Simulation summary

wurtzite GaN (P63mc), Sr on Ga's site, charge +1, spin 1, about Cs symmetry, nucleus: Ga with 4 N at 1.91 to 1.96 Å, 1.96 Å from the atom with the most spin, mean of 2 alike / DD-PBE0 on HSE06 geometries / quadrupole coupling eQVzz/h of ⁶⁹Ga 21.2 MHz / net spin on the atom (in its Voronoi cell) -0.007 electrons